First-principles data

We ran r²SCAN on CsPb (I41/acd) and found that its G is 6.0 GPa, its elastic modulus (E) is 15.2 GPa, its lateral contraction ratio ν is 0.26, its crystallographic density Dx is 5.76 g/cc, its inverse volume compressibility is 10.7 GPa and its universal anisotropy index A^U is 0.23.

When KMnAs (P4/nmm) is calculated with r2SCAN+rVV10, the G is 21.5 GPa, the elastic modulus (E) is 52.8 GPa, the lateral contraction ratio ν is 0.23, the crystallographic density Dx is 3.86 g/cc, the inverse volume compressibility is 32.2 GPa and the universal anisotropy index A^U is 1.0.